First-principles data

rhombohedral Cd₄ZnSe₅ (space group #160); r2SCAN+rVV10; bulk modulus 56 GPa
monoclinic NaAlP₂O₇ (space group #14); r2SCAN; bulk modulus 98 GPa
triclinic C₁₄H₂₀N₂O (space group #2); r2SCAN+rVV10; bulk modulus 13 GPa
LaB2C2 (space group P4/mbm); r2SCAN; bulk modulus 169 GPa
hexagonal HfCuGa (space group #186); r2SCAN; bulk modulus 137 GPa
monoclinic C₈H₄Br₂O₂ (space group #15); r2SCAN+rVV10; bulk modulus 13 GPa
tetragonal ScNiBN (space group #129); r2SCAN; bulk modulus 213 GPa
CuMnSnS4 (space group Imma); r2SCAN; bulk modulus 81 GPa